At the r²SCAN+D3(BJ) level, a sheet of W2Se3Te in Pm (1 layer) (remark: doubtful) shows an ionization potential of 5.3 eV.
According to SevenNet-0 (machine-learned potential), tetragonal Ti<sub>2</sub>FeIn in P4/mmm has a bulk modulus of 127 GPa.
According to GGA-PBEsol, substitutional Pt on the Mo site in A15 Mo<sub>3</sub>Sn in Pm-3n (on 1 of 24 sublattice sites) has a substitution energy of 0.7 eV.
At the r²SCAN level, a (001)-oriented orthorhombic LaPd<sub>2</sub>Au surface in Pmma (13.7 Å slab) shows a surface energy of 1.0 J/m².
At the vdW-DF-cx level, substitutional Co on the Ni site (12-fold site) in tetragonal Ni<sub>5</sub>InP in P4/mmm (on 1 of 20 sublattice sites) shows a density of states within about 0.4 eV of the Fermi level of 0.610 states/eV per atom.
At the HISS level, the (001) surface of Nb2Sn3 in Cmce (10.6 Å film) (remark: doubtful: it includes the strain energy of another functional's geometry) shows a surface energy of 1.5 J/m².
According to r²SCAN, a (110)-oriented cubic IrPtSi surface in F-43m (6.0 Å slab) (remark: doubtful) has a density of states within about 0.2 eV of the Fermi level of 0.597 states/eV per atom.
According to PET-OMat-S (machine-learned potential), orthorhombic Hf<sub>3</sub>Co<sub>2</sub>CuAu<sub>2</sub> in Ama2 has a transverse speed of sound in a polycrystal of 1.978 km/s and an elastic Debye temperature of 259.4 K.
At the r²SCAN level, rhombohedral Ca<sub>3</sub>MnNiO<sub>6</sub> in R-3c (remark: not the ground state) shows a lattice constant a of 9.102 Å and a lattice constant c of 10.49 Å. Measurements on Ca3MnNiO6 (R-3c) find a = 9.096, c = 10.567 Å (K4CdCl6 type).
According to GGA-PBEsol, substitutional Ta on the Np site (next to 4 O and 2 S) in cubic Np<sub>4</sub>SO<sub>3</sub> in Pm-3m (12.5% Ta substitution) (remark: doubtful) has a density of states within about 0.4 eV of the Fermi level of 1.942 states/eV per atom and a spin polarisation near the Fermi level of 72.68 %.
At the HISS level, a (010)-oriented monoclinic KNaTl<sub>2</sub>O<sub>2</sub> surface in Cm (7.1 Å slab) shows a calculated smallest direct gap of 2.401 eV.
According to WC, the neutral Pd vacancy in rhombohedral Ca<sub>4</sub>Pd<sub>2</sub>Au in R-3m (supercell size: 28 atoms) has a density of states within about 0.4 eV of the Fermi level of 0.567 states/eV per atom.
According to GGA-PBEsol, monoclinic AuAg<sub>5</sub> in Pm has a density of states within about 0.4 eV of the Fermi level of 0.295 states/eV per atom.
According to r²SCAN, substitutional Mg on the S site (site 1 of 3) in triclinic Cu<sub>2</sub>C<sub>3</sub>S<sub>3</sub> in P-1 (on 1 of 12 sublattice sites) has a substitution energy of 0.8 eV.
According to HSE06+D3, a two-dimensional crystal of orthorhombic WMoS<sub>3</sub>Se in Pmc2<sub>1</sub> (1-layer) has a calculated smallest direct gap of 2.293 eV.
According to HSE06, the (11-20) surface of Ge9C in R3m (7.8 Å film) has a calculated smallest direct gap of 0.238 eV.